RPBE predicts that one Mn adatom at the A step of Cu(111), the step with a square microfacet (remark: the same calculation in r2SCAN+rVV10 missed its lab check on barriers) has a hopping barrier on the upper terrace of 0.030 eV, a hopping barrier along the step's foot of 0.240 eV, a barrier for descending the step by a hop, from its upper edge of 0.478 eV, a Ehrlich-Schwoebel barrier by a hop (descent saddle less terrace saddle) of 0.459 eV, a barrier for descending the step by exchange, from its upper edge of 0.309 eV and a Ehrlich-Schwoebel barrier by exchange (descent saddle less terrace saddle) of 0.290 eV.